DFT results

r²SCAN gives NbZrC [P3m1] an E_form of -0.63 eV atom⁻¹.
PET-MAD-S 1.6 (machine-learned potential) predicts that Zn4AuCu [P4/mmm, no. 123] (remark: without LO-TO splitting) has a maximum zone-center phonon frequency (no LO-TO splitting) of 192 1/cm.